Formula	Space group	Case	Functional	Remark	Energy of substitution [eV]
Hf5C2N3	C2/m	P substituting for N (site 2 of 2), 1 in 9	PET-OMAD-S (machine-learned potential)	-	2.91
Ga4TeSeS2	P3m1, #156	Al_Ga defect (site 4 of 4), 1 in 16	vdW-DF-cx	doubtful: it includes the strain energy of another functional's geometry	-0.56
Pb5SnS3Se3	P1	Br substituting for S (next to 5 Pb and 1 Sn), 1 in 6	SCAN	doubtful: it includes the strain energy of another functional's geometry	0.20
Pt6GaSn	P4/mmm	In substituting for Sn, 1 in 4	DFT (PBE)	-	0.09
intermetallic CaPd5	P6/mmm, #191	Au_Pd defect (8-fold site), 1 in 30	AM05	doubtful: it includes the strain energy of another functional's geometry	-0.22
magnesium silicide (MgSi)	P-1, #2	Pb_Mg defect (site 2 of 3), 1 in 18	DFT (PBE)	doubtful: it includes the strain energy of another functional's geometry	0.74
In2AlN3	P3m1	C substituting for N (site 6 of 6), 1 in 18	r2SCAN meta-GGA	doubtful	3.67
intermetallic Al2Cu	P-3m1, #164	Li_Cu defect, under +2% of biaxial strain in the (0001) plane ({111} on the underlying cubic axes), 1 in 9	DFT (PBE)	doubtful: it includes the strain energy of another functional's geometry	0.13
ZrTiN2	R-3m	W substituting for Zr, 1 in 7	WC	doubtful: it includes the strain energy of another functional's geometry	3.40
SrH4O3	Pmc21, #26	Ba_Sr defect, 1 in 4	PBE+D3(BJ)	-	0.33
Sn2SeTe	R-3m	In substituting for Sn, 1 in 14	DFT (PBE)	-	0.17
Bi2Al4O9	Pbam	Pb substituting for Bi, 1 in 4	r2SCAN meta-GGA	-	1.58
Ti2CGe MAX phase	-	Sc_Ti defect, 1 in 16	vdW-DF-C09	doubtful: it includes the strain energy of another functional's geometry	0.30
α-silicon nitride	P31c, #159	O_N defect (site 4 of 4), 1 in 16	DFT (PBE)	doubtful: it includes the strain energy of another functional's geometry	1.52
zinc-blende AlAs	F-43m	Be substituting for Al, 1 in 27	WC	doubtful: it includes the strain energy of another functional's geometry	1.26
A15 Mo3Ga	Pm-3n, #223	Al_Ga defect, 1 in 8	r2SCAN meta-GGA	-	-0.31